Crystal & Symmetry & Method & Remark & ΔE_mix vs. P1 KPH and P1 KAsH [meV per atom] \\
\hline
As1 H2 K2 P1 & P1 & r2SCAN50 & doubtful: it includes the strain energy of another functional's geometry & 3.907 \\